Simulation summary

According to ωB97X-D3(BJ), the transition state (TS) of the gas-phase silylation Zr(N(CH$_{3}$)$_{2}$)4 + Si$_{2}$H$_{6}$ → Zr(N(CH$_{3}$)$_{2}$)3(SiH$_{3}$) + SiH$_{3}$N(CH$_{3}$)$_{2}$ (S = 0 pathway) has a Zr-N distance (breaking bond) of 2.32 Å, an order of the breaking zirconium-nitrogen bond from Mayer analysis of 0.35, a Si–Si distance of the bond being broken of 2.57 Å, a Mayer bond index of the cleaving Si–Si bond of 0.62, a d(Zr–Si) of the forming bond of 2.90 Å and a Mayer bond order (MBO) of the Zr–Si bond being formed of 0.42.